DFT results

Compound & Symmetry & Method & Remark & Result \\
\hline
triclinic SnBiBaF7 & P-1, no. 2 & r2SCAN+rVV10 & - & crystal density 6.38 g/cm3; energy above the convex hull of competing phases 3 meV atom⁻¹; crystal binding energy relative to isolated atoms 4.54 eV/atom \\
monoclinic AlMnSi2 & P21/m, no. 11 & r2SCAN & the magnetic order is undecided & largest atomic magnetic moment 2.33 μB; net magnetization 0.00 T; magnitude of the spin polarisation P at the Fermi energy 0.00 %; energy of the lowest non-ferromagnetic order relative to the ferromagnetic state -3 meV per magnetic atom \\